DFT results

When zinc solute at the Σ11[1-10](113) symmetrical tilt grain boundary in face-centered cubic aluminum (Al substitutional site, 2.5 Å off the boundary plane, 1 solute/0.93 nm²) is calculated with r²SCAN (remark: this method missed its lab check), the segregation energy from a substitutional site in bulk Al (negative if bound) is 0.02 eV.